180° DW on (31-40) in wurtzite-type CuBr, stepped IDB* (a kink each 3½ cells), propagating through movement of those kinks; r2SCAN (remark: not checked against measurements; the functionals may have ended in unlike forms of the wall); wall energy: 9.4 mJ/m²